Calculated properties

compound & symmetry & case & functional & remark & result \\
\hline
MoOCl2* → MoOCl* + Cl* on Mo(321) & - & - & harmonic transition-state theory on rev-vdW-DF2 & this method missed its lab check on barriers; no saddle, as the path falls straight to the products & log10 of the forward rate constant in s⁻¹ (200 °C) 13.0; log10 of the forward rate constant in s⁻¹ (300 °C) 13.0; log10 of the forward rate constant in s⁻¹ (400 °C) 12.9; log10 of the backward rate constant in s⁻¹ (300 °C, per site at unit coverages) 6.9 \\
aqueous cleavage of the Ti-O bond of Ti(OH)3-OSi(OH)3 (a cluster model of a silicate of Ti) by acid hydrolysis with H3O⁺ & - & with 3 extra water molecules treated explicitly, 1 mol L⁻¹ etchant, via hydrolysis & PBE0-D3(BJ)/SMD//B3LYP-D4 & this method missed its lab check; includes the metal's uptake of water; the metal may hold too few waters; forms with a further bridge, which can be much lower, were left out & Gibbs energy of the reactant complex relative to the separated reactants (25 °C) 1.6 kJ/mol; Gibbs energy of the transition state relative to the separated reactants (Ti-O breaks, 25 °C) 39.4 kJ/mol; Gibbs energy of the product complex relative to the separated reactants (25 °C) 29.1 kJ/mol \\
zinc oxide & - & Na–H complex (Na_Zn–H_i), charge 0, atom: O with 1 H at 0.98 Å, 3 Zn at 2.10 to 2.11 Å and 1 Na at 2.27 Å, 1.0 Å from the defect & r2SCAN & - & Bader charge of O (ground state) -1.31 e; change in the Bader charge of O (from the perfect crystal) -0.04 e \\
monoclinic HfO2 & P21/c & interstitial B, charge +2, spin 1/2, about C1 symmetry, nucleus: Hf with 7 O at 2.05 to 2.27 Å, 2.91 Å from the atom with the most spin & HSE06 & this charge is never the stable one; the isotropic part lacks core polarization & principal ¹⁷⁷Hf hyperfine value (smallest in size) 14.9 MHz; principal ¹⁷⁷Hf hyperfine value (middle in size) 16.5 MHz; principal ¹⁷⁷Hf hyperfine value (largest in size) 33.0 MHz \\
a-Ga-Zn-O (Ga:Zn = 1:2) containing an H_i defect & - & local coordination 2 Zn, mean of 12 sites & HSE06 & a learned potential made the glass; not checked against measurements; in r2SCAN it would probably ionise first at some sites; a larger cell would probably lower r2SCAN's barrier at some sites & lowest single-hop barrier (charge -1, from H on metal to a hydroxyl) 1.30 eV \\
Si(100)-(2×1):H with one H per dimer atom & - & reaction Si-H* + HfCp2Cl2 → Si-Cl* + HfH(C5H5)2Cl (HfCp2Cl2 = dichlorobis(cyclopentadienyl)hafnium), surface cell area 1.18 nm² & r2SCAN+rVV10 & - & Si-Cl distance at the transition state (a bond that the reaction forms) 2.23 Å; Hf-H distance at the transition state (a bond that the reaction forms) 1.95 Å; Si-H distance at the transition state (a bond that the reaction breaks) 1.83 Å; Hf-Cl distance at the transition state (a bond that the reaction breaks) 3.35 Å; lower bound on the transition state's imaginary frequency 30 cm-1; zero-point correction to the transition-state energy (relative to the separated reactants) -0.02 eV \\
gas-phase reaction MoO2Cl2 + H2 → MoO2HCl + HCl & - & - & transition-state theory on PBE0-D3(BJ) & not checked against measurements & log10 of the rate per molecule in s⁻¹ under 100 Pa of the co-reactant (200 °C) -10.9; log10 of the rate per molecule in s⁻¹ under 100 Pa of the co-reactant (300 °C) -8.3; log10 of the rate per molecule in s⁻¹ under 100 Pa of the co-reactant (400 °C) -6.4 \\
amorphous Cu50Ta50 with one added Ta atom & - & inserted into the largest voids, then relaxed, average over sites & PBEsol on r2SCAN geometries & not checked against measurements; a learned potential made the glass; other atoms move most in some hops & solution energy at the easiest hop's saddle (against bulk Ta) 2.24 eV \\
osmium & P63/mmc, #194 & free-standing 0.87 nm diameter [10-10] nanowire, 20 atoms in one repeat length & r2SCAN & this method missed its lab check on elements' work functions; magnetic here, unlike the bulk, perhaps spuriously & work function 4.71 eV \\
4-atom iridium cluster on the (111) surface of iridium & - & minimum-energy piled-up or vertical arrangement & r2SCAN+rVV10 & - & shortest Ir-Ir distance within the cluster 2.45 Å; shortest distance to a surface Ir atom 2.55 Å; net Bader charge on the cluster 0.01 e; net Hirshfeld spin moment on the cluster 0.0 μB; adhesion energy against the free cluster frozen in this shape (positive if bound) 12.43 eV \\
Pca2₁ Hf0.5Zr0.5O2 with 12.5% Er on cation sites, compensated by vacancies on 3.12% of O sites & - & no applied stress, random alloy modelled by one Hf14Zr14Er4O62 SQS, single-domain, axis convention: 1 the longest axis, 3 parallel to P on the fluorite-referenced branch & r2SCAN & not checked against measurements; functionals disagree widely & piezoelectric constant e33 -0.54 C/m² \\
vapor-phase conversion of SiF4 and SiH2Cl2 into SiClF3 and SiH2ClF by exchange of ligands & - & - & PW6B95-D3(BJ)//ωB97X-D3(BJ) & not checked against measurements & activation enthalpy at 298 K (from separated reactants, singlet path) 144.1 kJ/mol \\
bare ruthenium(0001) versus amorphous SiO2, OH coverage 4.1 nm⁻² & - & initial uptake of bis(ethylcyclopentadienyl)ruthenium after the inhibitor benzotriazole (100 Pa; a layer with a one-molecule gap in each cell wherever it stays), p_precursor = 10 Pa & transition-state theory on optB88-vdW//r2SCAN+rVV10 (no better than guessing on published processes) & r2SCAN+rVV10 missed its lab check on sticking probabilities; first steps on ideal surfaces, not a film's selectivity; one patch of a glass that a learned potential made; the slab has a lower form; this approach missed its lab check on selectivity; uptake on Ru(0001) may be too high; uptake on SiO2 may be too low & log10 of the uptake rate on Ru(0001) over that on SiO2 (250 °C) 14.2; log10 of the uptake rate on Ru(0001) over that on SiO2 (350 °C) 12.4 \\
rutile germanium dioxide & P42/mnm, #136 & Na atom occupying a Ge lattice site & HSE06 & a further charge may be stable & highest stable charge 0.00 e; lowest stable charge -3 e \\
aqueous conversion of [Cu(NO3)(H2O)3] (tetrahedral, singlet, ligand bound by 1 O) to [Cu(NO3)(H2O)2] (T-shaped, singlet, ligand bound by 1 O) & - & balanced by liquid water; ligand, in any protonation state: nitrate & LC-ωPBE-D3(BJ)/SMD//B3LYP-D4 with no outer waters & not checked against measurements & standard Gibbs energy change at 25 °C -6.5 kJ/mol \\
GaN with 16.7% cation-site Gd doping in the layered-hexagonal (h-BN-type) phase, layers held planar & - & lattice-matched in plane to wurtzite (0001), biaxially strained by +1%, one SQS supercell (Ga40Gd8N48) & r2SCAN+rVV10 & not checked against measurements & lattice constant a 3.323 Å; lattice constant c 5.077 Å \\
the reaction Ti(cyclo[CCHCHCHCHCH])* → Ti* + cyclo[CCHCHCHCHCH]* on Si-terminated TiSi(210) (axes b < c < a) & - & - & harmonic transition-state theory on RPBE//rev-vdW-DF2 & - & log10 of the forward rate constant in s⁻¹ (200 °C) -8.0; log10 of the forward rate constant in s⁻¹ (300 °C) -4.2; log10 of the forward rate constant in s⁻¹ (400 °C) -1.5; log10 of the backward rate constant in s⁻¹ (300 °C, per site at unit coverages) 10.4 \\
gas-phase reaction LiCp + H2O → Li(OH) + CpH & - & - & PBE0-D3(BJ) & not checked against measurements; the saddle lies below the separated products; the barrier from the reactants' complex may be much higher & activation enthalpy at 298 K (one step, from separated reactants) 35.2 kJ/mol; activation entropy at 298 K and 1 bar (one step, from separated reactants) -115 J/(mol K) \\
gas-phase DEA channel InF(NH2) + e⁻ → InF + NH2⁻ & - & - & PBE0-D3(BJ)//ωB97X-D3(BJ) & not checked against measurements & thermochemical threshold energy at 0 K 0.29 eV \\
θ-Al2O3 & C2/m & vacancy of O, in its lowest form at each charge & DD-r2SCAN & the supercell may bias an open shell's anisotropy; not checked against measurements & lowest principal value of the elastic dipole (positive if it expands the crystal) (charge -1, Fermi level at the valence band top) -3.3 eV; middle principal value of the elastic dipole (positive if it expands the crystal) (charge -1, Fermi level at the valence band top) 1.3 eV; highest principal value of the elastic dipole (positive if it expands the crystal) (charge -1, Fermi level at the valence band top) 5.7 eV \\
ferroelectric LiTaO3 & R3c & Mg on Ta's site & r2SCAN & this charge state isn't settled & distance from the Mg atom to its nearest neighbour, O (charge +3) 1.90 Å; displacement of the Mg atom from the lattice site (charge +3) 0.38 Å; distance from the Mg atom to its nearest neighbour, O (charge +1) 1.88 Å; displacement of the Mg atom from the lattice site (charge +1) 0.54 Å; distance from the Mg atom to its nearest neighbour, O (charge 0) 1.90 Å; displacement of the Mg atom from the lattice site (charge 0) 0.45 Å \\
a-InGaZnO (In:Ga:Zn = 2:2:1) & - & O atom (bonded to 2 In, 1 Ga and 1 Zn; 2.77 Å from the defect) at interstitial H (charge -1; as H on metal; nearest metals In at 1.8 Å, In at 2.0 Å, Ga at 2.8 Å, In at 3.1 Å and Zn at 3.2 Å) & r2SCAN & not checked against measurements; a learned potential made the glass; usually not the lowest form at this charge; without the cell's charged background, about 0.2 eV higher per unit of positive charge; with the core hole its sign may differ & initial-state O 1s binding-energy shift (relative to its element's mean in the defect-free film) 0.28 eV; initial-state O 1s binding-energy shift (relative to the same atom without the defect) -0.34 eV \\
molybdenum phosphide & P-6m2, #187 & free-standing 0.84 nm thick (10-10) film, 6-atomic-layer slab, asymmetrically terminated, topmost layer P, 300 K, J ∥ [1-210] & PBEsol on rescaled r2SCAN geometries & not checked against measurements & ballistic conductance per width 7.95 G₀/nm; ballistic conductance per cross-sectional area 0.737 ×10¹⁵ S/m²; ratio to the bulk's ballistic conductance per area 1.17; ratio to the bulk's conductivity (at the same constant relaxation time) 0.668 \\
gas-phase dissociative ionization e⁻ + Sn(tBu) → Sn + tBu⁺ + 2 e⁻ & - & - & CCSD(T)//ωB97X-D3(BJ) & not checked against measurements; an atom's spin-orbit lowering may be too small & thermochemical threshold energy at 0 K 8.64 eV \\